First-principles data

## scandium tantalate (ScTaO₄) (Pc), 3 GPa
TPSS results
electron effective mass: 1.26 m_e

## C₈Si₇Sn (P3m1)
GFN1-xTB (tight binding) results
electron effective mass: 0.85 m_e

## AlC₃InN₆ (R3c)
LDA results
electron effective mass: 0.95 m_e

## GeMg₂O₆Si (Cm)
PBEsol results
electron effective mass: 0.40 m_e

## CaO₉Sr₂Ti₃ (P4/mmm), 4.5 GPa
PBEsol results
electron effective mass: 0.52 m_e

## Ge2ZrTiO6 (I4mm)
PBEsol+U results
electron effective mass: 0.44 m_e

## Pb₂S₄Sn (Ama2)
rSCAN results
remark: doubtful
electron effective mass: 0.84 m_e

## MgO₄Zn₃ (P3m1), -0.8% strain applied along the [11̄00] axis
LDA results
electron effective mass: 0.21 m_e

## 2H-tungsten disulfide
GFN1-xTB (tight binding) results
remark: doubtful
electron effective mass: 0.87 m_e

## AlGaInP₃ (P3m1)
PBE+D3 results
electron effective mass: 0.13 m_e

## GaInSSe, ultrathin sheet, biaxial in-plane strain ε = +1%
PBE results
electron effective mass: 0.20 m_e

## O₂PbSr (Pma2)
PBEsol results
electron effective mass: 0.23 m_e

## InAl2P3 (P3m1)
PBEsol results
electron effective mass: 0.34 m_e

## potassium arsenite (KAsO₂) (R3̄m)
r2SCAN results
electron effective mass: 0.37 m_e

## orthorhombic barium fluoride (Pnma)
LDA results
electron effective mass: 0.45 m_e

## alpha-tungsten(VI) oxide (P4/nmm)
LDA results
remark: doubtful
electron effective mass: 0.23 m_e
experiment: WO3 (P21/c): electron mass 0.9 m_e (298 K, approximate value)

## HfSe₈Sn₂Zr (C2), -3% biaxial strain parallel to (010)
PBE results
electron effective mass: 0.57 m_e

## AlGa₃O₆ (R3), +1.5% biaxial strain parallel to (0001)
r2SCAN+D3(BJ) results
electron effective mass: 0.27 m_e

## elpasolite cesium silver bismuth bromide, -1.5% strain applied along the [111] axis
PBEsol results
remark: doubtful
electron effective mass: 0.28 m_e

## Ag₄O₄PbSr (C2)
LDA results
electron effective mass: 0.74 m_e

## beta-germanium nitride (P6₃/m), -1% biaxial strain parallel to (0001)
r2SCAN+D3(BJ) results
electron effective mass: 0.24 m_e

## O₈Si₃Sn (P2/m), -0.8% biaxial strain parallel to (001)
PBEsol results
electron effective mass: 0.43 m_e

## Li2Pd4BiAsO8 (P4mm)
PBE results
electron effective mass: 0.51 m_e

## In₄S₂SeTe, ultrathin sheet
r2SCAN results
electron effective mass: 0.23 m_e